Calculated properties

Q: What does DFT-HSE06 give for In substituting for Pb in PbSnS2 (P3m1) (1 in 9)?
A: The calculated occupied-unoccupied gap is 0.000 eV.

Task: estimate the HISS result for Cu4PtIr3 (C2/m, no. 12).
Answer: mean density of states in a window of roughly ±0.4 eV centred on EF 0.630 states/eV per atom

Task: estimate the DFT-r2SCAN result for a Si substitutional on S in CuAu-ordered copper indium disulfide (P-4m2, no. 115) (1 out of 16).
Answer: cell length a 3.931 angstrom, cell length c 5.538 angstrom, ⟨dNN⟩ (dopant site, 4-fold coordination) 2.440 angstrom and volume change per atom 0.814 %

Task: estimate the DFT-r2SCAN result for a neutral B-on-Pd antisite in MgRh2PdB (P4/mmm) (30-atom cell, from the pure elements).
Answer: formation enthalpy 0.2 eV